Simulation summary

1. Al2Cr (P6/mmm): OFR2 density of states within about 0.2 eV of the Fermi level 0.661 states/eV per atom, mean Fermi velocity 2.535 10⁵ m/s
2. Pd2CaPSi (I4mm), lattice parameters set to CaPd2PAs values: DFT (PBEsol) density of states within about 0.2 eV of the Fermi level 0.459 states/eV per atom, Drude plasma energy (mean over directions) 4.272 eV, Drude plasma energy (in the basal plane) 3.786 eV, Drude plasma energy (along c) 5.106 eV, resistivity times mean free path, ρλ (mean over directions) 14.68 10⁻¹⁶ Ω m², resistivity times mean free path, ρλ (in the basal plane) 17.95 10⁻¹⁶ Ω m²
3. CuNi2Ru (P-6m2), under uniaxial strain of -2.25% in the [1-100] direction: r2SCAN meta-GGA density of states within about 0.2 eV of the Fermi level 1.004 states/eV per atom, mean Fermi velocity 3.407 10⁵ m/s, Drude plasma energy (mean over directions) 6.182 eV, resistivity times mean free path, ρλ (mean over directions) 6.387 10⁻¹⁶ Ω m², energy relative to the unstrained cell 4.407 meV/atom, uniaxial stress, positive in tension -5.661 GPa
4. Co2HfSi2 (I4/mmm), +1.5% biaxial strain in the (100) plane: r²SCAN+SOC density of states within about 0.2 eV of the Fermi level 0.424 states/eV per atom, energy relative to the unstrained cell 6.683 meV/atom, mean in-plane stress, positive in tension 5.382 GPa
5. SnAuHf (F-43m): r2SCAN meta-GGA density of states within about 0.2 eV of the Fermi level 0.639 states/eV per atom, mean Fermi velocity 4.784 10⁵ m/s, Drude plasma energy (mean over directions) 4.410 eV, resistivity times mean free path, ρλ (mean over directions) 13.38 10⁻¹⁶ Ω m²
6. 1T-niobium ditelluride, under uniaxial strain of +0.75% in the [11-20] direction: HSE06+D3(BJ) density of states within about 0.2 eV of the Fermi level 0.496 states/eV per atom, mean Fermi velocity 5.847 10⁵ m/s, energy relative to the unstrained cell 0.412 meV/atom, uniaxial stress, positive in tension 0.805 GPa
7. FeB (P-6m2), +2.25% biaxial strain in the (11-20) plane, other dimensions held: WC density of states within about 0.2 eV of the Fermi level 0.478 states/eV per atom, mean Fermi velocity 3.393 10⁵ m/s
8. Al6PdLa2 (P-3m1): DFT-LDA density of states within about 0.2 eV of the Fermi level 0.599 states/eV per atom
9. PdTa (P4/nmm): DFT-LDA density of states within about 0.2 eV of the Fermi level 0.555 states/eV per atom, mean Fermi velocity 4.527 10⁵ m/s
10. W2MoN3 (Cm): AM05 density of states within about 0.2 eV of the Fermi level 0.516 states/eV per atom
11. Ag5Ni (Cmmm), ε_biax = +1.5% in the (001) plane: LDA (VWN) density of states within about 0.2 eV of the Fermi level 0.385 states/eV per atom
12. AlCoTi (I4mm), under uniaxial strain of -1.5% in the [001] direction: DFT (PBEsol) density of states within about 0.2 eV of the Fermi level 0.956 states/eV per atom, mean Fermi velocity 2.236 10⁵ m/s, Drude plasma energy (mean over directions) 3.433 eV, Drude plasma energy (in the basal plane) 3.336 eV, Drude plasma energy (along c) 3.619 eV, resistivity times mean free path, ρλ (mean over directions) 11.94 10⁻¹⁶ Ω m²
13. Ta4C3Si (Pmm2): rev-vdW-DF2 density of states within about 0.2 eV of the Fermi level 0.324 states/eV per atom
14. NiHfSi4 (R-3m), lattice parameters set to TiNiSi4 values: MS0 (remark: doubtful: the average over energy may be far from the value at the Fermi level itself, and can even change the other way) density of states within about 0.2 eV of the Fermi level 0.271 states/eV per atom
15. InGa3PBi3 (Pmm2), lattice parameters set to InGa3PSb3 values: DFT-LDA density of states within about 0.2 eV of the Fermi level 0.120 states/eV per atom
16. TiAg2 (I4/mmm): PBEsol+SOC density of states within about 0.2 eV of the Fermi level 0.612 states/eV per atom, largest spin moment on one atom 0.382 μB, largest orbital moment on one atom, in size 0.007 μB
17. CoAg4 (I4/m): r2SCAN meta-GGA density of states within about 0.2 eV of the Fermi level 0.365 states/eV per atom, spin polarisation near the Fermi level -34.14 %, largest spin moment on one atom 2.115 μB
18. Ga5CuZr (P4/mmm): DFT (PBEsol) density of states within about 0.2 eV of the Fermi level 0.379 states/eV per atom
19. AlIn2P3 (P-3m1), ε_biax = -2% in the (0001) plane: r²SCAN+rVV10 density of states within about 0.2 eV of the Fermi level 0.434 states/eV per atom, energy relative to the unstrained cell 7.439 meV/atom, mean in-plane stress, positive in tension -3.304 GPa
20. Zr4Ti2N3 (Cm): HSE06 hybrid DFT density of states within about 0.2 eV of the Fermi level 0.337 states/eV per atom
21. TiGa2Al (I4/mmm): r2SCAN meta-GGA density of states within about 0.2 eV of the Fermi level 0.382 states/eV per atom, mean Fermi velocity 5.247 10⁵ m/s, Drude plasma energy (mean over directions) 4.581 eV, Drude plasma energy (in the basal plane) 4.668 eV, Drude plasma energy (along c) 4.402 eV, resistivity times mean free path, ρλ (mean over directions) 14.61 10⁻¹⁶ Ω m²
22. CuAl3 (Pm-3m): DFT (PBEsol) density of states within about 0.2 eV of the Fermi level 0.359 states/eV per atom, mean Fermi velocity 12.04 10⁵ m/s, Drude plasma energy (mean over directions) 10.57 eV, resistivity times mean free path, ρλ (mean over directions) 5.991 10⁻¹⁶ Ω m²
23. SnSi2 (I41/amd), lattice parameters set to GeSi2 values: DFT-LDA density of states within about 0.2 eV of the Fermi level 0.052 states/eV per atom
24. Hg4Ag3 (I4/mmm): HSE06 hybrid DFT density of states within about 0.2 eV of the Fermi level 0.246 states/eV per atom